Computed values

VPt4Si5 in #156, +1.6% (0001) biaxial strain by HSE06 → density of states within about 0.2 eV of the Fermi level 0.246 states/eV per atom, energy relative to the unstrained cell 8.236 meV/atom, mean in-plane stress, positive in tension 5.072 GPa
C2Cl4N3P in #63, under an applied pressure of 4 GPa by r2SCAN+D3(BJ) → volume 16.3 Å³ per atom
VWS4 in #12 by vdW-DF2 (remark: doubtful: it includes the strain energy of another functional's geometry) → energy of formation -0.88 eV per atom
LiSeAsS in #8, +1% (100) biaxial strain by LDA → hole mass (harmonic mean over directions) 0.197 m_e, median energy of the optical transitions 1.080 eV, energy relative to the unstrained cell 0.986 meV/atom, mean in-plane stress, positive in tension 1.058 GPa
MgIn2Se4 in #166 by HSE03 → calculated band gap 1.16 eV
Ru2CoPt4Ag in #123 by HSE06 (remark: doubtful) → lowest optical phonon at the zone centre (negative if imaginary) 77.19 cm⁻¹
CaPd2SiP in #107 by PBEsol → volume 16.6 Å³ per atom
TiAuGa in #187 by AM05 → volume 16.1 Å³ per atom